Simulation summary

Crystal	Symmetry	Method	Calculated energy gap [eV]
LaFeRhSi2	F222	optB88-vdW	0.00
monoclinic hafnium molybdate	#15	r2SCAN meta-GGA	3.32
Si7C	Amm2	HSEsol	0.00
tetragonal IrRu₂Si₃	#123	rev-vdW-DF2	0.00
trigonal Pb₅S₅SnTe	#156	HSE06 hybrid DFT	0.36
orthorhombic F₄GaLi	#65	HSE12	8.74
hexagonal tungsten mononitride	#186	TPSS	0.00
tetragonal Cu₂ScSi₂	#139	HSE06 hybrid DFT	0.00